DFT results

a (1 0 0)-oriented monoclinic NaLiRh5CuAu4In20 surface (space group Cm, No. 8) was studied in r²SCAN (remark: on the RhAuIn4 side of (100), C next to Rh, O to In), where its activation barrier Ea for CO2(ads) dissociation calculated with the r2SCAN functional equals 0.89 eV, its DFT-r2SCAN reaction barrier for CO2 dissociation starting from the free molecule and clean surface equals 0.73 eV, its dissociative chemisorption energy of CO2 with fragments on neighbouring sites at the r²SCAN level equals -0.17 eV and its ETS for CO2 dissociation in r2SCAN equals 0.73 eV.